Compound	Theory	Shortest bond from adsorbate C to surface Ir [Å]	Longest C-C bond length within the adsorbate [Å]	Longest C-H bond length within the adsorbate [Å]
Ir(111) with adsorbed CCHCH$_2$CC	rev-vdW-DF2	1.92	1.53	1.11